Calculated properties

According to DFT-PBEsol, the Cd3Zn2SeTe4 (100) surface (Imm2, No. 44) (8.8 Å film) has an electron affinity of 3.8 eV. At the DFT (LDA) level, the Heusler MnFe2Ge (110) surface (4.0 Å film) shows a density of states within about 0.2 eV of the Fermi energy of 0.889 states/eV per atom, a spin polarization near E_F of -41.11 % and a maximum atom-resolved spin moment of 4.094 Bohr magnetons. At the DFT-HSE06 level, a substitutional germanium impurity at the arsenic site (Ge_As) in BaRu2AsP (I4mm, No. 107) (1 in 5) shows a density of states within about 0.4 eV of the Fermi energy of 0.251 states/eV per atom. At the MACE-MPA-0 (machine-learned potential) level, Ag21Al2Sn (Immm, No. 71) shows a formation energy per atom of 0.0 eV/atom. At the PET-OMAD-S (machine-learned potential) level, SrBi2S6 (P-31m, No. 162) shows a volume per atom of 27 A^3/atom. At the BEEF-vdW level, a neutral nickel vacancy (V_Ni) (site 4 of 4) in Fe2Ni9Zn (P4/mmm, No. 123) (48-atom cell, from the pure elements) (remark: doubtful: it includes the strain energy of another functional's geometry) shows a defect formation energy of 1.3 eV. According to PBEsol+DMFT, L12-ordered CoPt3 has a largest persistent d-electron local moment in the paramagnet of 1.759 Bohr magnetons and a max. d-shell μ_inst of 1.986 Bohr magnetons. At the DFT-PBEsol level, neutral lithium in an interstitial position (Li_i) in YGe2TaO8 (I-4, No. 82) (24-atom cell, from the pure elements) shows a defect formation energy of 0.3 eV.